Within DFT (PBEsol), an atomically thin sheet of MnBi₂Te₄ is found to have an electron affinity of 4.17 eV. A sheet of CoBr2 (on the lattice of CoCl2) was studied in r2SCAN meta-GGA, where its electron affinity equals 5.15 eV. An atomically thin sheet of BiAsSe₂Te was studied in HSE06 hybrid DFT, where its electron affinity equals 4.75 eV. Within HSE06 hybrid DFT, an atomically thin sheet of Ge₂SbScSe₅ (+1% biaxial strain in its plane) (remark: doubtful) is found to have an electron affinity of 4.14 eV.